First-principles data

Compound; Space group; Case; Method; Mean density of states in a window of roughly ±0.2 eV centred on EF [states/eV per atom]
(110) HfGe surface; Cmcm, No. 63; 10.4 Å film; HSE06; 0.352
(100) Ta₂RuPt surface; I4/mmm, No. 139; 4.0 Å film; PBEsol; 1.141
(100) TiRhPtZn surface; I-4m2, No. 119; 4.0 Å film; vdW-DF2; 0.717
(001) Y₄Ge₂N surface; I4/mmm, No. 139; 22.6 Å film; PBEsol; 0.718